{"formula": "surface reaction ZrF₄* + AlI₃* → AlFI₃* + ZrF₃* on an Al-terminated (110) slab of D0_23 ZrAl₃", "xc": "rev-vdW-DF2", "remark": "close to its periodic image, so may depend on the cell's size; further bonds break past the saddle", "breaking Zr-F bond distance at the TS [angstrom]": 2.89, "F···Al distance in the TS geometry (bond making) [angstrom]": 1.98, "ν‡ (magnitude of the imaginary frequency, fixed slab) [cm^-1]": 44, "Bader charge on the adsorbate in the transition state (net) [e]": -2.29, "ZPE correction to the forward barrier [eV]": -0.03}